According to a symmetry test for polarity (on r2SCAN+rVV10's structure), Cl6NS2Sb in Immm, No. 71 has a theoretical polarization switching field of 0.0 MV/cm.

At the a symmetry test for polarity (on r2SCAN+rVV10's structure) level, MgCrO4·5H2O in P-1, No. 2 shows a theoretical polarization switching field of 0.0 MV/cm.

At the a switching path (energies and Berry phases in r2SCAN+rVV10) level, Ag2MnS4Zr in Pm, No. 6 shows a theoretical polarization switching field of 84.0 MV/cm.

According to a switching path (energies and Berry phases in r2SCAN+U), O3W in R3c, No. 161 has a theoretical polarization switching field of 6.6 MV/cm.

At the a switching path (energies and Berry phases in r2SCAN) level, K3Ta3V2O14 in P31m shows a theoretical polarization switching field of 15.8 MV/cm.

At the a switching path level, SnGe2Te3 in P3m1 shows a theoretical polarization switching field of 1.0 MV/cm.

According to a switching path (energies and Berry phases in r2SCAN+rVV10), AsO3Sb in Pna2_1, No. 33 has a theoretical polarization switching field of 11.9 MV/cm and an intrinsic coercive field relative to the depolarization field P/ε_0 of 1.61 %.

According to a symmetry test for polarity (on r2SCAN+rVV10's structure), Be3BrP3Rb4 in P-6m2, No. 187 has a theoretical polarization switching field of 0.0 MV/cm.

At the a switching path (energies and Berry phases in r2SCAN) level, Mg3TeO6 in R3 shows a theoretical polarization switching field of 72.5 MV/cm.

According to a switching path (energies and Berry phases in r2SCAN+D4), WOBr4 in I4 has a theoretical polarization switching field of 3.4 MV/cm.

At the a switching path (energies and Berry phases in r2SCAN+rVV10) level, Ag2K2SnTe4 in Fmm2, No. 42 shows a theoretical polarization switching field of 40.0 MV/cm.

At the a switching path (energies and Berry phases in r2SCAN+rVV10) level, BrCl3INb in P2_1, No. 4 shows a theoretical polarization switching field of 29.9 MV/cm.

According to a switching path (energies and Berry phases in r2SCAN+rVV10), HInO2 in Pmn2_1, No. 31 has a theoretical polarization switching field of 25.1 MV/cm.

According to a switching path (energies and Berry phases in r2SCAN), NaNbO3 in R3c, No. 161 has a theoretical polarization switching field of 4.0 MV/cm.

At the a symmetry test for polarity (on r2SCAN's structure) level, DyO6Pb2Ta in Pnma, No. 62 shows a theoretical polarization switching field of 0.0 MV/cm.

At the a switching path (energies and Berry phases in r2SCAN+rVV10) level, Br2CaClTl in Amm2, No. 38 shows a theoretical polarization switching field of 7.9 MV/cm.